First-principles data

DFT-r2SCAN gives Ga3Mg3PdSi2 in P-62m a real dielectric function ε_1(633 nm) of 3.5 and an ε″(633 nm) of 36. DFT-r2SCAN predicts that Cm5Ru2O12 in C2/m has a per-atom curium 6d orbital population (occupied states) of 1.2, a center of gravity of occupied Cm 6d states relative to the valence band edge E_v of -3.56 eV, a per-atom curium 5f orbital population (occupied states) of 7.1, a center of gravity of occupied Cm 5f states relative to the valence band edge E_v of -1.25 eV, a per-atom electron population of the occupied Ru(4d) states of 5.8 and an occupied Ru 4d band centre relative to the VBM of -4.00 eV. DFT-r2SCAN predicts that Ni3In2Te2 in R-3m has a ρλ product along the least favorable axis of 24.4 ×10⁻¹⁶ Ω m² and a degree of spin polarization of the current of 3 %. r2SCAN+U predicts that Mn2O8P2Sr in P-1 has an elastic stiffness C44 of 33.9 GPa, an elastic stiffness C55 of 31.1 GPa, an elastic stiffness C66 of 34.4 GPa, an elastic stiffness C14 of -3.1 GPa, an elastic stiffness C15 of -3.6 GPa and an elastic stiffness C16 of -1.1 GPa. r2SCAN+U gives Ba3Ce2O5F2 in I4/mmm a volume of 20 Å³/atom. DFT-r2SCAN gives AgPtS3Sb in P2_12_12_1 a formation enthalpy of -0.3 eV/atom. DFT-r2SCAN predicts that FHMgO in P2_12_12_1 has a r2SCAN band gap before spin-orbit correction of 6.50 eV. r2SCAN+U gives FeGaMn2O6 in P1 a m_e* at 12° from [1−1−1] of 0.98 m_e, a m_e* at 15° from [110] of 1.6 m_e and a m_e* at 22° from [1−11] of 3.4 m_e. DFT-r2SCAN gives Ag3MgSc4 in Pmmm a formation enthalpy of -0.2 eV/atom. DFT-r2SCAN gives Co2Ge2NbV in Pm a net spin moment of 0.0 Bohr magnetons per atom. DFT-r2SCAN gives Ge3La2PdZn4 in P-4m2 an interband contribution to ε_2 at 3 eV of 17 and an interband contribution to ε_2 at 5 eV of 8.2. DFT-r2SCAN gives B4Mo2Zr in Immm a plasma frequency of 5.52 eV, an RMS Fermi velocity of 5.98 ×10⁵ m/s, a resistivity–mean free path product (ρλ) of 10.3 ×10⁻¹⁶ Ω m², a minimum plasma energy ħω_p of 5.26 eV, a max. plasma freq. of 5.67 eV and a ρ_0λ along the best axis of 9.94 ×10⁻¹⁶ Ω m². DFT-r2SCAN predicts that FrLiPbS2 in C2/m has a r2SCAN band gap before spin-orbit correction of 2.15 eV. DFT-r2SCAN gives KLaNaO5Ta in P4/nmm an in-plane electron effective mass m*_ab of 0.85 m_e and a m_e* along c of 1.6 m_e. DFT-r2SCAN predicts that Hf4GaBi in I422 has a hafnium 5d density of states at the Fermi energy per eV per hafnium atom of 0.41, a gallium 4s density of states at the Fermi energy per eV per gallium atom of 0.013, a gallium 4p density of states at the Fermi energy per eV per gallium atom of 0.12, a bismuth 6s density of states at the Fermi energy per eV per bismuth atom of 0.006 and a bismuth 6p density of states at the Fermi energy per eV per bismuth atom of 0.050. DFT-r2SCAN gives AgAuIn in P4/nmm a ρλ product along the least favorable axis of 13.4 ×10⁻¹⁶ Ω m². DFT-r2SCAN gives Ir2LaTaTi in I-4m2 a lanthanum 5d density of states at the Fermi energy per eV per lanthanum atom of 0.76, a lanthanum 4f density of states at the Fermi energy per eV per lanthanum atom of 0.068, a titanium 3d density of states at the Fermi energy per eV per titanium atom of 0.72, a tantalum 5d density of states at the Fermi energy per eV per tantalum atom of 0.56 and an iridium 5d density of states at the Fermi energy per eV per iridium atom of 0.16. DFT-r2SCAN gives Ru2InSn in P4/mmm a real dielectric function ε_1(633 nm) of 8.9 and an ε″(633 nm) of 19. r2SCAN+U gives LiBi2MnO6 in R3 a volume of 12 Å³/atom. r2SCAN shifted to the HSE06 gap predicts that Na3RhF7 in Cm has a n_∞ of 1.60, a high-frequency dielectric constant of 2.56, an optical constant n at 589 nm of 1.93, a double refraction at long wavelengths of 0.155, a refractive-index anisotropy at 589 nm of 0.775 and an optical absorption edge at 1 μm⁻¹ (direct transitions only) of 2.15 eV. DFT-r2SCAN gives CsYP4O12 in P21/c an elastic stiffness C46 of -15.3 GPa. DFT-r2SCAN predicts that TlAg2HgF8 in F222 has a net spin moment of 0.0 Bohr magnetons per atom. r2SCAN+rVV10 predicts that H4O12S3Sr in P-1 has a K/μ of 1.47, a longitudinal elastic wave velocity (v_l) of 4.13 km/s, a sound velocity v_T (shear mode) of 2.47 km/s, an average speed of sound of 2.73 km/s, a T_Debye of 359 K and a minimal lattice thermal conductivity (k_min) of 0.98 W/(m·K). r2SCAN+rVV10 gives PbC2O4·2H2O in Pnma an electron effective mass along [100] of 5.8 m_e, a m_e* along c of 12 m_e and a m_e* along b of 17 m_e. DFT-r2SCAN predicts that BaF4ORh in Pbcm has a nearest-neighbour bond length d(Rh–O) of 1.89 Å, a nearest-neighbour bond length d(Rh–F) of 1.93 Å and a nearest-neighbour bond length d(Ba–F) of 2.58 Å. r2SCAN+U predicts that AlFeLa2O6 in R-3 has an in-plane electron effective mass m*_ab of 4.2 m_e and a m_e* along c of 3.5 m_e. DFT-r2SCAN predicts that SrLa2Rh in P63/mmc has a formation enthalpy of -0.4 eV/atom. DFT-r2SCAN gives AuLa4Pd12 in Im-3m a shear modulus G of 24.8 GPa, a modulus of elasticity in tension of 69.6 GPa, a negative ratio of transverse to axial strain of 0.40, a density ρ of 10.4 g/cm³, a B of 122 GPa and a universal elastic anisotropy index of 0.03. r2SCAN+U predicts that F5Mn3O in P-1 has a volume of 12 Å³/atom. r2SCAN+rVV10 shifted to the HSE06 gap predicts that Br8CaRb6 in R-3 has a refractive index perpendicular to the c axis at 589 nm of 1.67 and a RI at 589 nm (along c) of 1.68. DFT-r2SCAN gives ClF2HSr in P2_1/m a H quadrupolar coupling constant C_Q (absolute value) of 0.114 MHz, a highest H NQR frequency of 0.085 MHz, an EFG V_zz (Cl) of 2.24 ×10²¹ V/m², a (V_xx − V_yy)/V_zz at the Cl site of 0.49, a Cl quadrupolar coupling constant C_Q (absolute value) of 4.43 MHz and a highest Cl NQR frequency of 2.30 MHz. DFT-r2SCAN predicts that B2Co5MnSc2 in P4/mbm has a D(E_F) of 0.33 per eV per atom.